According to r2SCAN+U, FeB2O4 (space group P-1) has a bulk modulus of 177 GPa.
At the DFT-r2SCAN level, Fe2P-type Pd2Ge shows a bulk modulus of 168 GPa.
According to DFT-r2SCAN, KNd2NbO6 (space group P21/c) has a bulk modulus of 53 GPa.
At the r2SCAN+U level, Li4NiSb2O8 (space group P21/c) shows a bulk modulus of 43 GPa.
According to DFT-r2SCAN, Gd2ZrO5 (space group Cmcm) has a bulk modulus of 145 GPa.
According to r2SCAN+rVV10, CsPrCdTe3 (space group Cmcm) has a bulk modulus of 20 GPa.
At the r2SCAN+rVV10 level, Mg2Al2Se5 (space group P-3m1) shows a bulk modulus of 40 GPa.
According to DFT-r2SCAN, ZrSnO3 (space group R3m) has a bulk modulus of 118 GPa.